Crystal	Symmetry	Functional	Magnetization M [μB per atom]
MgO	Fm-3m	r2SCAN meta-GGA	0.00